Simulation summary

We ran optPBE-vdW on a (111) film of Mn3Rh (about 8 Å thick, with Fe for the outermost Mn) (remark: doubtful) and found that its E_vac − E_F is 5.12 eV.

When a (010) slab of CoNbP in Pnma (5.4 Å thick film) is calculated with HISS, the E_vac − E_F is 4.46 eV.

We ran DFT (r2SCAN) on a (101) slab of Al₄Ag in I4/mmm (8.5 Å thick film) and found that its E_vac − E_F is 3.95 eV.

When a (112̄0) slab of Sn₃Ge₄C in P3m1 (8.1 Å thick film) is calculated with WC, the E_vac − E_F is 4.46 eV.

When a (110) slab of Sn₅GaMg₄ in P4/mmm (9.4 Å thick film) is calculated with r²SCAN+D3(BJ)-ATM, the E_vac − E_F is 4.00 eV.

When the (100) surface of CoPdNi2 in I-4m2 (5.4 Å film) is calculated with DFT (PBEsol), the E_vac − E_F is 4.90 eV.

When the (110) surface of AgTeI in C2/m (11.7 Å film) is calculated with TM (remark: doubtful), the E_vac − E_F is 5.45 eV.

When a (010) film of La5RuSn2 (about 12 Å thick (on the ordered crystal's own axes), with Y for the outermost La) is calculated with hybrid DFT (HSE06), the E_vac − E_F is 3.10 eV.

We ran DFT (PBEsol) on a (110) slab of ZnCo₂Si in P4/mmm (7.6 Å thick film) and found that its E_vac − E_F is 4.88 eV.

We ran HISS on the (100) surface of Ti3Au4Al in I4/mmm (4.4 Å film) (remark: doubtful) and found that its E_vac − E_F is 4.19 eV.

When a (100) slab of Pt₄Mo in I4/m (12.4 Å thick film) is calculated with HISS, the E_vac − E_F is 5.31 eV.

When a (010) slab of AlAg₅ in Cmmm (12.1 Å thick film) is calculated with hybrid DFT (HSE06), the E_vac − E_F is 4.05 eV.

When a (100) film of MgMnGe (about 8 Å thick, with Ga for the outermost Mg) is calculated with DFT (PBEsol), the E_vac − E_F is 4.56 eV.

We ran DFT (r2SCAN) on a (0001)-oriented slab of Ag₃Au₂ (t_film ≈ 12 Å, surface ∥ parent {111}_cubic) and found that its E_vac − E_F is 4.63 eV.

When the (010) surface of YZrSe3 in P21/m (5.7 Å film) is calculated with DFT (PBEsol), the E_vac − E_F is 4.33 eV.

When a (110) slab of InAg₂Mg in Fm3̄m (7.0 Å thick film) is calculated with DFT (r2SCAN), the E_vac − E_F is 4.29 eV.

We ran DFT (PBEsol) on the (100) surface of Ti3SnC in P4/mbm (8.9 Å film) and found that its E_vac − E_F is 2.92 eV.

We ran DFT (PBEsol) on a (110) film of Mn2FeGa (about 8 Å thick, with Al for the outermost Ga) (remark: doubtful: the cells may be in different spin or electronic states, so their differences needn't come from the stated change) and found that its E_vac − E_F is 4.97 eV.

We ran hybrid DFT (HSE06) on a (112̄0) slab of RhMg₂Sr in R3m (11.5 Å thick film) and found that its E_vac − E_F is 3.08 eV.

When a (100) slab of FeTi₄ in I4/m (14.1 Å thick film) is calculated with DFT (r2SCAN), the E_vac − E_F is 3.76 eV.

We ran HSE03 on a (101) film of MgTi2Ir2 (about 11 Å thick (on the ordered crystal's own axes), with Rh for the outermost Ir) and found that its E_vac − E_F is 3.67 eV.

We ran hybrid DFT (HSE06) on a (010) slab of SnAg₄Pd in C2/m (8.5 Å thick film) and found that its E_vac − E_F is 4.42 eV.

When a (101̄0) slab of InIrHf in P6̄2m (15.5 Å thick film) is calculated with vdW-DF3-opt1, the E_vac − E_F is 4.42 eV.

When the (101) surface of Hf8Al in I4/mmm (7.8 Å film) is calculated with DFT-LDA, the E_vac − E_F is 3.94 eV.

We ran hybrid DFT (HSE06) on a (010) slab of AgPdSr₂ in P2₁/m (9.2 Å thick film) and found that its E_vac − E_F is 2.61 eV.

We ran hybrid DFT (HSE06) on a (001) slab of Ni₄YbAs₂ in P4₂/mnm (9.2 Å thick film) and found that its E_vac − E_F is 4.25 eV.

When a (101̄0) slab of Zr₆CN₂ in P3̄1m (4.9 Å thick film) is calculated with DFT (PBEsol), the E_vac − E_F is 3.16 eV.

When the (10-10) surface of Mg4IrRh3 in R-3m (6.3 Å film) is calculated with BEEF-vdW, the E_vac − E_F is 4.35 eV.

We ran DFT (PBEsol) on the (001) surface of WPd12 in Im-3 (7.3 Å film) and found that its E_vac − E_F is 5.07 eV.

We ran DFT (r2SCAN) on a (001)-oriented slab of NbTi₂ (approx. thickness 13 Å, Zr instead of the outermost Ti) and found that its E_vac − E_F is 3.25 eV.

We ran hybrid DFT (HSE06) on a (010) slab of Nb₅Te in Cmmm (20.6 Å thick film) and found that its E_vac − E_F is 4.97 eV.

When a (112̄0) slab of InZr₄C₂S in P6̄m2 (8.4 Å thick film) is calculated with MS-PBEl, the E_vac − E_F is 2.89 eV.